## GaSnCsF$_6$ [P1], neutral fluorine interstitial, simulation box of 27 atoms
HISS results
remark: doubtful: differences from other cells or methods may come from unequal k-meshes, smearings or other settings
largest spin moment on one atom: 0.238 μB